Computed values

clean TiN(100) surface, one impact of a neutral 5 eV O atom, incident along the normal, aimed at a point 0.1 Å from the highest Ti atom, on a line that passes 0.10 Å from Ti 0.2 Å below the top and 0.10 Å from N 2.2 Å below the top, slab at 0 K by r2SCAN molecular dynamics (remark: not checked against measurements; the total energy wasn't well conserved; one trajectory, not a mean) -> kinetic energy retained by the reflected oxygen 2.59 eV, E_f/Ei of the scattered O 51.9 %